Simulation summary

- Pca2_1 HfO2:(Al,Si) with 6.25% Al and 3.12% Si on the cation sublattice and 1.56% charge-compensating V_O on the O sublattice, 0 GPa, one Hf29Al2SiO63 quasirandom supercell, spatially uniform +P to −P switching, tetragonal pathway: PBEsol (remark: the same calculation in r2SCAN+rVV10 missed its lab check; the tetragonal structure is distorted; real films switch at far lower fields) E_c,int from the path's maximum slope, forward direction 14.6 MV/cm, intrinsic switching field from the maximum slope of the energy path, backward 8.2 MV/cm
- wurtzite Ga0.75Sc0.25N with 8.33% In on the cation sublattice, zero stress, single Ga32Sc12In4N48 SQS, homogeneous polarization switching via the nonpolar h-BN-like phase: r²SCAN (remark: the same calculation in r2SCAN+rVV10 missed its lab check; real films switch at far lower fields) E_c,int from the path's maximum slope, forward direction 25.3 MV/cm, intrinsic switching field from the maximum slope of the energy path, backward 25.3 MV/cm
- Pca2₁ Hf0.5Zr0.5O2 with 9.38% Ti on the cation sites, zero stress, single Zr15Hf14Ti3O64 SQS cell, homogeneous polarization switching with polar and spacer layers interchanged: LDA (remark: the same calculation in r2SCAN+rVV10 missed its lab check; another path to the same state is lower; real films switch at far lower fields) E_c,int from the path's maximum slope, forward direction 16.8 MV/cm, intrinsic switching field from the maximum slope of the energy path, backward 17.1 MV/cm
- polar Pca2₁ ZrO2 with cation-site fractions of 12.5% Y and 12.5% Ta, zero external stress, single Zr24Y4Ta4O64 SQS cell, concerted ferroelectric switching by O migration across the cation layers via Pbcm: r²SCAN (remark: the same calculation in r2SCAN+rVV10 missed its lab check; real films switch at far lower fields) E_c,int from the path's maximum slope, forward direction 14.9 MV/cm, intrinsic switching field from the maximum slope of the energy path, backward 15.4 MV/cm
- ZrO2 (polar orthorhombic Pca2₁) doped with Sc on 6.25% of the cation sublattice and charge-balanced by vacancies on 1.56% of O sites, biaxially strained (+1%) (001) film, single Zr30Sc2O63 SQS, coherent polarization reversal, O-crossing path through Pbcm (cation planes traversed): PBEsol (remark: the same calculation in r2SCAN+rVV10 missed its lab check; real films switch at far lower fields) E_c,int from the path's maximum slope, forward direction 15.1 MV/cm, intrinsic switching field from the maximum slope of the energy path, backward 14.8 MV/cm
- Hf0.5Zr0.5O2:(Ga,F) in the polar Pca2₁ phase, 6.25% cation-site Ga and 3.12% anion-site F, 0 GPa, one Hf15Zr15Ga2O62F2 quasirandom supercell, spatially uniform +P to −P switching, tetragonal pathway: PBEsol (remark: the same calculation in r2SCAN+rVV10 missed its lab check; the tetragonal structure is distorted; real films switch at far lower fields) E_c,int from the path's maximum slope, forward direction 12.6 MV/cm, intrinsic switching field from the maximum slope of the energy path, backward 8.7 MV/cm
- Pca2₁ Hf0.5Zr0.5O2 with 6.25% Ge on the cation sites, film orientation (001), biaxial strain +1%, one Hf15Zr15Ge2O64 SQS, switching path: uniform, polar ↔ spacer layer swap: r²SCAN (remark: the same calculation in r2SCAN+rVV10 missed its lab check; real films switch at far lower fields) E_c,int from the path's maximum slope, forward direction 19.9 MV/cm, intrinsic switching field from the maximum slope of the energy path, backward 21.3 MV/cm
- wurtzite Al0.67Sc0.33N with La on 8.33% of the cation sites, (0001) film at -1% biaxial strain, one quasi-random Al28Sc16La4N48 cell, uniform polarization reversal through the layered hexagonal structure: r²SCAN (remark: the same calculation in r2SCAN+rVV10 missed its lab check; real films switch at far lower fields) E_c,int from the path's maximum slope, forward direction 33.2 MV/cm, intrinsic switching field from the maximum slope of the energy path, backward 32.0 MV/cm
- AlN (wurtzite), Mg content 16.7% and Zr content 16.7% of cation sites, zero stress, single Al32Mg8Zr8N48 SQS, homogeneous polarization switching via the nonpolar h-BN-like phase: PBEsol (remark: the same calculation in r2SCAN+rVV10 missed its lab check; real films switch at far lower fields) E_c,int from the path's maximum slope, forward direction 12.2 MV/cm, intrinsic switching field from the maximum slope of the energy path, backward 11.8 MV/cm
- Hf0.5Zr0.5O2 (polar orthorhombic Pca2₁) doped with Yb on 6.25% of the cation sublattice and charge-balanced by vacancies on 1.56% of O sites, 0 GPa, one Hf15Zr15Yb2O63 quasirandom supercell, spatially uniform +P to −P switching, tetragonal pathway: r2SCAN+rVV10 (remark: this method missed its lab check; real films switch at far lower fields) E_c,int from the path's maximum slope, forward direction 10.6 MV/cm, intrinsic switching field from the maximum slope of the energy path, backward 9.3 MV/cm
- AlN (wurtzite), Zn content 8.33% and Si content 8.33% of cation sites, (0001) film with ε_xx = ε_yy = +2% in the film plane, one Al40Zn4Si4N48 SQS supercell, all dipoles reversed together via the layered hexagonal structure: r2SCAN+rVV10 (remark: this method missed its lab check; real films switch at far lower fields) E_c,int from the path's maximum slope, forward direction 31.1 MV/cm, intrinsic switching field from the maximum slope of the energy path, backward 31.8 MV/cm
- polar orthorhombic (Pca21) ZrO2 with Gd on 3.12% of the cation sites and Nb on 3.12% of the cation sites, stress-free, one quasi-random Zr30GdNbO64 cell, uniform polarization reversal through the tetragonal structure: PBEsol (remark: the same calculation in r2SCAN+rVV10 missed its lab check; real films switch at far lower fields) E_c,int from the path's maximum slope, forward direction 9.7 MV/cm, intrinsic switching field from the maximum slope of the energy path, backward 9.8 MV/cm
- Pca2₁ ZrO2 with 6.25% Ti on the cation sites, biaxially strained (-3%) (001) film, single Zr30Ti2O64 SQS, coherent polarization reversal, O-crossing path through Pbcm (cation planes traversed): PBEsol (remark: the same calculation in r2SCAN+rVV10 missed its lab check; real films switch at far lower fields) E_c,int from the path's maximum slope, forward direction 13.6 MV/cm, intrinsic switching field from the maximum slope of the energy path, backward 13.5 MV/cm
- polar orthorhombic (Pca21) HfO2 with Ce on 6.25% of the cation sites, (001) film at -2% biaxial strain, one quasi-random Hf30Ce2O64 cell, uniform polarization reversal through the tetragonal structure: r²SCAN (remark: the same calculation in r2SCAN+rVV10 missed its lab check; real films switch at far lower fields) E_c,int from the path's maximum slope, forward direction 17.3 MV/cm, intrinsic switching field from the maximum slope of the energy path, backward 17.0 MV/cm
- ZrO2 (polar orthorhombic Pca2₁) doped with Y on 6.25% of the cation sublattice and charge-balanced by vacancies on 1.56% of O sites, film orientation (001), biaxial strain -1%, one Zr30Y2O63 SQS, switching path: uniform, via tetragonal: r²SCAN (remark: the same calculation in r2SCAN+rVV10 missed its lab check; real films switch at far lower fields) E_c,int from the path's maximum slope, forward direction 7.5 MV/cm, intrinsic switching field from the maximum slope of the energy path, backward 5.3 MV/cm
- polar Pca2₁ HfO2 with cation-site fractions of 3.12% Sc and 3.12% Nb, zero external stress, single Hf30ScNbO64 SQS cell, concerted ferroelectric switching by O migration across the cation layers via Pbcm: r²SCAN (remark: the same calculation in r2SCAN+rVV10 missed its lab check; real films switch at far lower fields) E_c,int from the path's maximum slope, forward direction 18.1 MV/cm, intrinsic switching field from the maximum slope of the energy path, backward 18.1 MV/cm
- AlN (wurtzite), Zn content 16.7% and Zr content 16.7% of cation sites, zero stress, single Al32Zn8Zr8N48 SQS, homogeneous polarization switching via the nonpolar h-BN-like phase: LDA (remark: the same calculation in r2SCAN+rVV10 missed its lab check; real films switch at far lower fields) E_c,int from the path's maximum slope, forward direction 17.7 MV/cm, intrinsic switching field from the maximum slope of the energy path, backward 17.4 MV/cm
- o-ZrO2:Ce (Pca2₁, 6.25% of cations) with the dopants filling successive neighbouring cation planes stacked along [010], Zr30Ce2O64 cell, zero applied stress, homogeneous P reversal with polar → spacer and spacer → polar layer transformation: r2SCAN+rVV10 (remark: this method missed its lab check; real films switch at far lower fields) E_c,int from the path's maximum slope, forward direction 9.2 MV/cm, intrinsic switching field from the maximum slope of the energy path, backward 9.3 MV/cm
- Pca2_1 Hf0.5Zr0.5O2:(Y,Sc) with 3.12% Y and 3.12% Sc on the cation sublattice and 1.56% charge-compensating V_O on the O sublattice, zero external stress, single Hf15Zr15YScO63 SQS cell, concerted ferroelectric switching by O migration across the cation layers via Pbcm: LDA (remark: the same calculation in r2SCAN+rVV10 missed its lab check; real films switch at far lower fields) E_c,int from the path's maximum slope, forward direction 17.8 MV/cm, intrinsic switching field from the maximum slope of the energy path, backward 17.1 MV/cm
- Pca2_1 ZrO2:(Y,Ce) with 12.5% Y and 6.25% Ce on the cation sublattice and 3.12% charge-compensating V_O on the O sublattice, 0 GPa, one Zr26Y4Ce2O62 quasirandom supercell, spatially uniform +P to −P switching, tetragonal pathway: PBEsol (remark: the same calculation in r2SCAN+rVV10 missed its lab check; the polar phase is strongly distorted; includes an atom's hop to another site; real films switch at far lower fields) E_c,int from the path's maximum slope, forward direction 6.6 MV/cm, intrinsic switching field from the maximum slope of the energy path, backward 8.2 MV/cm
- Hf0.5Zr0.5O2 (polar orthorhombic Pca2₁) doped with Ca on 3.12% of the cation sublattice and charge-balanced by vacancies on 1.56% of O sites, biaxially strained (+2%) (001) film, single Zr16Hf15CaO63 SQS, coherent polarization reversal, O-crossing path through Pbcm (cation planes traversed): LDA (remark: the same calculation in r2SCAN+rVV10 missed its lab check; real films switch at far lower fields) E_c,int from the path's maximum slope, forward direction 16.2 MV/cm, intrinsic switching field from the maximum slope of the energy path, backward 16.3 MV/cm
- polar orthorhombic (Pca21) ZrO2 with Y on 6.25% of the cation sites and F on 3.12% of the anion sites, stress-free, one quasi-random Zr30Y2O62F2 cell, uniform polarization reversal through the tetragonal structure: r2SCAN+rVV10 (remark: this method missed its lab check; real films switch at far lower fields) E_c,int from the path's maximum slope, forward direction 10.0 MV/cm, intrinsic switching field from the maximum slope of the energy path, backward 9.1 MV/cm
- wurtzite AlN with 16.7% B on the cation sublattice, (0001) film with ε_xx = ε_yy = -1% in the film plane, one Al40B8N48 SQS supercell, all dipoles reversed together via the layered hexagonal structure: LDA (remark: the same calculation in r2SCAN+rVV10 missed its lab check; real films switch at far lower fields) E_c,int from the path's maximum slope, forward direction 42.1 MV/cm, intrinsic switching field from the maximum slope of the energy path, backward 41.6 MV/cm
- Hf0.5Zr0.5O2 (polar orthorhombic Pca2₁) doped with Mn on 6.25% of the cation sublattice and charge-balanced by vacancies on 3.12% of O sites, zero stress, single Hf15Zr15Mn2O62 SQS cell, homogeneous polarization switching with polar and spacer layers interchanged: r²SCAN (remark: the same calculation in r2SCAN+rVV10 missed its lab check; real films switch at far lower fields) E_c,int from the path's maximum slope, forward direction 10.2 MV/cm, intrinsic switching field from the maximum slope of the energy path, backward 6.3 MV/cm
- Hf0.5Zr0.5O2 with tungsten on 6.25% of its cation sites and charge-compensating vacancies on 3.12% of its cation sites, in the polar orthorhombic Pca2_1 phase, 0 GPa, one Zr15Hf14W2O64 quasirandom supercell, spatially uniform +P to −P switching, tetragonal pathway: LDA (remark: the same calculation in r2SCAN+rVV10 missed its lab check; the tetragonal structure is distorted; real films switch at far lower fields) E_c,int from the path's maximum slope, forward direction 14.6 MV/cm, intrinsic switching field from the maximum slope of the energy path, backward 11.8 MV/cm
- wurtzite AlN with 16.7% Sc on the cation sublattice, (0001) film with ε_xx = ε_yy = +3% in the film plane, one Al40Sc8N48 SQS supercell, all dipoles reversed together via the layered hexagonal structure: r2SCAN+rVV10 (remark: this method missed its lab check; real films switch at far lower fields) E_c,int from the path's maximum slope, forward direction 16.7 MV/cm, intrinsic switching field from the maximum slope of the energy path, backward 16.8 MV/cm
- wz-GaN, (0001) film, +1% biaxial strain, homogeneous polarization switching via the h-BN-like structure: r2SCAN+rVV10 (remark: this method missed its lab check; real films switch at far lower fields) E_c,int from the path's maximum slope, forward direction 43.3 MV/cm, intrinsic switching field from the maximum slope of the energy path, backward 43.3 MV/cm
- polar orthorhombic (Pca21) HfO2 with Ga on 12.5% of the cation sites and Nb on 12.5% of the cation sites, stress-free, one quasi-random Hf24Ga4Nb4O64 cell, uniform polarization reversal with the polar and spacer layers swapping roles: LDA (remark: the same calculation in r2SCAN+rVV10 missed its lab check; real films switch at far lower fields) E_c,int from the path's maximum slope, forward direction 11.7 MV/cm, intrinsic switching field from the maximum slope of the energy path, backward 9.9 MV/cm
- wurtzite AlN with Sc on 50% of the cation sites, with the dopants filling adjacent basal planes in turn, stress-free, Al24Sc24N48 cell, uniform polarization reversal through the layered hexagonal structure: r2SCAN+rVV10 (remark: this method missed its lab check; real films switch at far lower fields) E_c,int from the path's maximum slope, forward direction 10.2 MV/cm, intrinsic switching field from the maximum slope of the energy path, backward 10.1 MV/cm
- polar Pca2₁ Hf0.5Zr0.5O2 with cation-site fractions of 12.5% In and 12.5% Nb, zero external stress, single Hf12Zr12In4Nb4O64 SQS cell, concerted ferroelectric switching by O migration across the cation layers via Pbcm: r²SCAN (remark: the same calculation in r2SCAN+rVV10 missed its lab check; real films switch at far lower fields) E_c,int from the path's maximum slope, forward direction 16.6 MV/cm, intrinsic switching field from the maximum slope of the energy path, backward 15.3 MV/cm
- wurtzite Ga0.75Sc0.25N with 12.5% Y on the cation sublattice, zero stress, single Ga30Sc12Y6N48 SQS, homogeneous polarization switching via the nonpolar h-BN-like phase: PBEsol (remark: the same calculation in r2SCAN+rVV10 missed its lab check; real films switch at far lower fields) E_c,int from the path's maximum slope, forward direction 16.0 MV/cm, intrinsic switching field from the maximum slope of the energy path, backward 16.3 MV/cm
- wurtzite AlN with Er on 41.7% of the cation sites, stress-free, one quasi-random Al28Er20N48 cell, uniform polarization reversal through the layered hexagonal structure: r2SCAN+rVV10 (remark: this method missed its lab check; real films switch at far lower fields) E_c,int from the path's maximum slope, forward direction 15.4 MV/cm, intrinsic switching field from the maximum slope of the energy path, backward 18.3 MV/cm